compound	space group	theory	largest magnitude of the magnetisation integrated over one V-centred atomic sphere [μ_B]
Cl6TlV2	C2/m	HSE06	2.42